Calculations on the mean line of the regular Si atoms 3 to 5.5 Å from the metal in the amorphous SiO2 in a stack of amorphous SiO2 MIM capacitor with Pt(111) electrodes with PBEsol on r2SCAN geometries (remark: one small model of the interface; the stack has a lower, rebuilt form; the frozen core made Si's shifts 12% too large in test molecules) yield an RMS deviation of per-atom initial-state Si 2p shifts from their mean of 0.22 eV.